Computed values

When the reaction Ru(CH2CHCHCH2)(PhEt)* → Ru(CH2CHCHCH2)* + PhEt* on Ru(0001) precovered with 1.3 PhEt per nm² (1.59 nm² cell, PhEt: ethylbenzene) is calculated with rev-vdW-DF2 (remark: an earlier saddle may be higher), the ZPE(TS) − ZPE(reactant state) is -0.01 eV.

We ran r²SCAN on C_3≡C• near the diamond(111) interface with SiO₂ (0.7 Å into the diamond from interface 2, total charge 0, reaction: C• + H2 → C-H + H) (remark: one path at one site in one model; only H's modes are counted; not checked against measurements) and found that its zero-point energy contribution to the forward reaction barrier for hydrogen (¹H) is -0.048 eV, its change in forward barrier height due to zero-point energy, deuterated is -0.034 eV, its ZPE correction to the reverse activation energy (H) is -0.059 eV, its zero-point energy correction to the reverse barrier for deuterium is -0.042 eV, its ΔZPE of reaction for H is 0.011 eV and its ΔE_ZPE (reaction, D) is 0.008 eV.

We ran r²SCAN on a Ge dangling bond backed by two Si and one Ge near the interface of SiO₂ on relaxed Si₀.₅Ge₀.₅(001) (0.9 Å into the Si0.5Ge0.5 from interface 1, total charge 0, reaction: Ge• + NH3 → Ge-NH2 + H) (remark: one path at one site in one model; the bonds that change differ from those named; the released atom ends up bonded, not free; only H's modes are counted; not checked against measurements) and found that its zero-point energy contribution to the forward reaction barrier for hydrogen (¹H) is -0.236 eV, its change in forward barrier height due to zero-point energy, deuterated is -0.167 eV, its ZPE correction to the reverse activation energy (H) is -0.087 eV, its zero-point energy correction to the reverse barrier for deuterium is -0.062 eV, its ΔZPE of reaction for H is -0.149 eV and its ΔE_ZPE (reaction, D) is -0.105 eV.

When the Si_2O≡Si• center near the interface in model 2 of HfO₂/SiO₂ on Si(001) (0.5 Å into the Si from interface 4, the lower (001) face of Si against SiO2, total charge 0, reaction: Si-H → H in one of that atom's back bonds) is calculated with r²SCAN (remark: one path at one site in one model; only H's modes are counted; the same calculation in HSE06 missed its lab check), the zero-point energy contribution to the forward reaction barrier for hydrogen (¹H) is -0.058 eV, the change in forward barrier height due to zero-point energy, deuterated is -0.041 eV, the ZPE correction to the reverse activation energy (H) is -0.038 eV, the zero-point energy correction to the reverse barrier for deuterium is -0.027 eV, the ΔZPE of reaction for H is -0.020 eV and the ΔE_ZPE (reaction, D) is -0.014 eV.